α-cristobalite SiO₂(101) slab bearing 4.9 single silanols (≡Si-OH) per square nanometer of surface, band of the Ga-O stretch of O bonded to Ga and Hf (mixed with the bend of OH bonded to Hf; the lower in wavenumber of 2 such; 2 modes per cell) at the reacting site after the step Hf-O-H* + GaMe3 → Hf-O-GaMe2* + CH4 (earlier: HfCl4 binds at O-H and loses Cl as HCl, then H2O replaces the grafted group's Cl with OH, releasing HCl (three times)), 1.6 nm² cell by r2SCAN+rVV10 (remark: such values missed their lab check in r2SCAN+rVV10; the product may have lower forms; less sure, as it couples to atoms that were held) -> harmonic wavenumber (intensity-weighted mean) 503 cm-1, harmonic wavenumber with D in place of H 413 cm-1
a-Ga-Zn-O (cation ratio Ga:Zn = 1:1), Ga atom (bonded to 4 O; 2.40 Å from the defect) at an O vacancy holding two H (charge +2; as one H on metal and a hydroxyl; the missing O was bonded to 2 Ga and 1 Zn; nearest metals Ga at 1.7 Å, Ga at 1.9 Å, Zn at 2.3 Å, Zn at 2.7 Å and Ga at 3.4 Å) by r2SCAN (remark: such values missed their lab check; a learned potential made the glass) -> quadrupole coupling C_Q of ⁷¹Ga 17.0 MHz, field-gradient asymmetry η 0.55
the reaction Al(dmap)I* → AlI* + dmap* on Al/Cu-terminated θ-CuAl2(101), dmap: 1-dimethylamino-2-propoxide by harmonic transition-state theory on rev-vdW-DF2 (remark: this method missed its lab check on barriers) -> log10 of the forward rate constant in s⁻¹ (200 °C) -1.4, log10 of the forward rate constant in s⁻¹ (300 °C) 1.3, log10 of the forward rate constant in s⁻¹ (400 °C) 3.1, log10 of the backward rate constant in s⁻¹ (300 °C, per site at unit coverages) 5.6
aq. ClO⁻ oxidation of Si(SiH₃)₂F-SiH₃ (Si-Si bond, Si cluster model), 3 further explicit waters, etchant at 1 mol/L, multistep oxidation by LC-ωPBE-D3(BJ)/SMD//B3LYP-D4 (remark: this method missed its lab check; no saddle was found, so a constrained structure stands in for it) -> Gibbs energy of the first transition state relative to the separated reactants (Si-O forms, 25 °C) 39.0 kJ/mol
In on P's site near the interface of Al2O3 on In-terminated InP(001), 4.7 Å into the InP from interface 2, the lower cation-terminated (001) face of InP against Al2O3, at a site bonded to 4 In by HSE06 (remark: one site in one model; one charge is only metastable; this method missed its lab check) -> transition level above valence band of InP (-1/-2) 1.40 eV, transition level below conduction band of InP (-1/-2) -0.08 eV, transition level above valence band of amorphous Al2O3 (-1/-2) 2.67 eV, transition level below conduction band of amorphous Al2O3 (-1/-2) 2.77 eV
hydroxylated anatase TiO2(001), with 4.7 terminal OH per nm², reacted Zr(NMe2)4 (turned into C8H26N4Zr (with H2 from the slab, on O)), coverage 0.78 per nm² by r2SCAN on r2SCAN+rVV10 geometries (remark: the real surface's full reconstruction is left out; other products may be lower) -> shift of the vacuum level by the adsorbate (relative to the adsorbate-free surface) -1.32 eV
amorphous In-Ga-Zn-O (In:Ga:Zn = 1:1:2), Ga atom (bonded to 4 O; 2.27 Å from the defect) at interstitial H (charge -1; as a hydroxyl; nearest metals Ga at 2.3 Å, Zn at 2.4 Å, In at 3.0 Å, Ga at 3.1 Å and In at 3.1 Å) by LAK on r2SCAN geometries (remark: such values missed their lab check; a learned potential made the glass; it may ionize in a larger cell; metals trap two of the electrons, and in HSE06 such forms are almost never as stable as charge +1) -> quadrupole coupling C_Q of ⁷¹Ga 15.1 MHz
individual Fe adatom on the TiN(111) slab whose next-layer N sites are saturated with adsorbed NH by rev-vdW-DF2 (remark: the same calculation in r2SCAN+rVV10 missed its lab check on barriers; an idealized termination) -> hopping diffusion barrier in the easiest direction 1.215 eV
a-In-Ga-O (cation ratio In:Ga = 1:2), In atom (with a share of the trapped electrons; neighbours O at 2.14, 2.20, 2.28, 2.34, 2.53 and 2.62 Å; nearest metal In at 2.69 Å; 2.66 Å from the defect) at interstitial H (charge -1; as a hydroxyl; nearest metals Ga at 2.4 Å, Ga at 2.6 Å, In at 2.7 Å, Ga at 2.9 Å and In at 2.9 Å) by r2SCAN (remark: a learned potential made the glass; metals trap two of the electrons, and in HSE06 such forms are almost never as stable as charge +1; includes a lasting rearrangement of the glass) -> gain of s electrons in the atom's sphere (relative to the same atom without the defect) 0.09
antipolar orthorhombic (Pbca) ZrO₂ with La on 6.25% of cation sites, compensating vacancies on 1.56% and uncompensated vacancies on 3.12% of O sites, stress-free, one quasi-random Zr30La2O61 cell by LDA (remark: not checked against measurements) -> shortest edge of the pseudocubic cell 5.001 Å, middle edge of the pseudocubic cell 5.057 Å, longest edge of the pseudocubic cell 5.234 Å
tBuNH2 adsorbed on Si(111), with one H on each top Si atom, coverage 0.87 per nm², intact by r2SCAN+rVV10 -> net Bader charge on the adsorbate 0.00 e, vacuum level shift on adsorption -0.33 eV
a single Cu adatom on Ag(111) under 3% of biaxial compression by RPBE (remark: not checked against measurements) -> hopping diffusion barrier in the easiest direction 0.055 eV
freestanding (100)-oriented HfO₂ thin film 6 cation layers thick, cut from the ferroelectric orthorhombic Pca2_1 phase, polar axis c, 1×2 cell, bare, doped with 1 Al for Hf and 1 F for O per 51 Å² cell, dopants in the outermost cation layer by one-shot HSE06 on r2SCAN+rVV10 orbitals and geometries (remark: not checked against measurements; the k-mesh can miss a band edge) -> ionisation energy (face near the dopants) 9.22 eV, ionisation energy (far face) 8.45 eV, electron affinity (face near the dopants) 3.66 eV, electron affinity (far face) 2.89 eV, calculated band gap (counting any surface states) 5.5 eV
β-Si₃N₄(101̄0) after adsorption of 4.5 hydrogen atoms per nm² on the clean surface, reaction H(g) → H(surface), 1.32 nm² cell by RPBE//r2SCAN+rVV10 (remark: not checked against measurements; a rebuilt layer, which a real surface needn't reach) -> mean reaction energy (from zero up to this coverage) -3.79 eV
HfN (hafnium nitride) in No. 225, C hopping between interstitial positions, at rest C takes a site of N and pushes that atom out by PBEsol on rescaled r2SCAN geometries (remark: not checked against measurements; reaching this path from the most stable site may cost more) -> migration barrier for diffusion in three dimensions (without zero-point energy) 2.39 eV, migration barrier for diffusion in three dimensions (with zero-point energy from r2SCAN) 2.37 eV
GaSe/Al₂Se₃ heterobilayer with polar α-In₂Se₃-type Al₂Se₃, 1×1 on 1×1 cells, the polar layer strained to fit, as the polar layer's dipole switches from away from GaSe to toward it by rev-vdW-DF2 (remark: not checked against measurements; sensitive to the choice of valence shells) -> change in energy 0.69 meV/Å²
RhSi (rhodium silicide) in No. 62, La diffusion via vacancies, on Si's site, paired with a vacancy of Si, axes b < a < c by RPBE on r2SCAN geometries (remark: the same calculation in r2SCAN missed its lab check; may not be converged with the cell's size) -> activation energy of diffusion at a fixed vacancy concentration 0.11 eV
amorphous In-Ga-Zn oxide (In:Ga:Zn = 2:3:1), O atom (bonded to 2 In and 1 Ga at 1.87 to 2.14 Å), defect-free, quenched sample 3 by r2SCAN with semicore states (remark: such values missed their lab check; a learned potential made the glass) -> quadrupole coupling C_Q of ¹⁷O 3.79 MHz
hydroxylated (1̄11) surface of monoclinic HfO₂ with 2.3 terminal OH/nm² and 2.3 bridging OH/nm², band of the Hf-Cl stretch of Cl bonded to Hf (2 modes per cell) at the reacting site after the step O-HfCl3* + H2O → O-HfCl2(OH)* + HCl (earlier: HfCl4 binds at O-H and loses Cl as HCl), 1.3 nm² cell by rev-vdW-DF2 (remark: the product may have lower forms) -> mean length of the stretching bonds 2.358 Å
Si0.5Ge0.5(100)-(2×1), with one H on each dimer atom, etch step H(g) → H (on the site's neighbour Si), with none of the surface's bonds parted (the first reaction of H• near the Ge-Si back bond of (*Ge)(*Si)GeH2; once the site has reacted with 1 H2), near the site: one Si that starts bonded to Si at 2.35, Si at 2.37, Si at 2.38 and Ge at 2.39 Å, 1.22 nm² cell by r2SCAN+rVV10 (remark: this method missed its lab check on barriers; another bond may react more easily; no saddle was found; one random arrangement of the alloy; semilocal DFT tends to lower or remove radicals' barriers) -> activation barrier (from the start of the path) 0.00 eV
amorphous Ga₂O₃, Ga atom (bonded to 4 O; 3.90 Å from the defect) at an O vacancy with one H 2.6 Å away (charge -1; as H on metal; the missing O was bonded to 4 Ga; the metals nearest to the vacant site are Ga at 1.5 Å, Ga at 1.8 Å, Ga at 2.3 Å, Ga at 2.3 Å and Ga at 3.3 Å) by r2SCAN (remark: not checked against measurements; a learned potential made the glass; metals trap two of the electrons; without the cell's charged background, about 0.2 eV higher per unit of positive charge; with the core hole its sign may differ) -> initial-state Ga 1s binding-energy shift (relative to its element's mean in the defect-free film) 0.14 eV, initial-state Ga 1s binding-energy shift (relative to the same atom without the defect) 0.03 eV
amorphous Ga-Zn oxide (Ga:Zn = 5:1), O atom (bonded to 3 Ga; 2.67 Å from the defect) at an O vacancy with two H 2.7 and 4.2 Å away (charge +2; as one H on metal and a hydroxyl; the missing O was bonded to 3 Ga; the metals nearest to the vacant site are Ga at 2.0 Å, Ga at 2.1 Å, Ga at 2.4 Å, Ga at 2.8 Å and Ga at 3.4 Å) by r2SCAN (remark: such values missed their lab check; a learned potential made the glass) -> quadrupole coupling C_Q of ¹⁷O 5.30 MHz, field-gradient asymmetry η 0.26
otherwise Cl-covered Ge(001)-2×1, band of the antisymmetric Si-H stretch of SiH3 bonded to Ge (2 modes per cell) at the reacting site after the step SiH4(g) → SiH3* + H* (at the two atoms of one dimer (bare Ge and bare Ge)), 2.6 nm² cell by PBEsol (remark: the product may have lower forms) -> mean length of the stretching bonds 1.493 Å
a shorted capacitor of wurtzite Ga0.67Sc0.33N (0001) between V-ended VN(111) electrodes, 8 cation planes thick, ordered alloy with zigzag chains of the rarer cation, rock-salt VN strained to fit the film, single domain by r2SCAN+rVV10 (remark: not checked against measurements) -> lower principal strain of the electrode to fit the film (positive if tensile) -1.2 %, higher principal strain of the electrode to fit the film (positive if tensile) -1.2 %